{"formula": "6-atom cobalt cluster on the bare (0001) face of β-Si3N4", "case": "most stable 3D or vertical isomer", "xc": "r2SCAN+rVV10", "remark": "an atom lies within the surface; the surface is metastable, as it has a lower form", "closest Co···Co contact within the cluster [Å]": 2.37, "nearest-neighbor distance to a surface N atom [Å]": 1.94, "sum of the Bader charges of the cluster atoms [e]": 2.40, "cluster net spin magnetic moment from Hirshfeld analysis [μ_B]": 11.9, "E_adh (vs. isolated cluster at its as-adsorbed geometry, positive if bound) [eV]": 15.18}